Calculations on interstitial Zr at the Frank partial of interstitial type in elemental silicon (Si) (Fd-3m) (Burgers vector 1/3⟨111⟩, line along ⟨110⟩, fault plane (111), core structure: 5/7 ring, with every atom fourfold, one defect per 15.4 Å of line) with r²SCAN (remark: this method missed its lab check) yield a binding energy to the dislocation (positive if they attract, Fermi level at mid-gap, charge 0 at the core and +1 in the bulk) of 1.77 eV, a binding energy to the dislocation (positive if they attract, charge +1) of 1.63 eV and a binding energy to the dislocation (positive if they attract, charge 0) of 2.02 eV.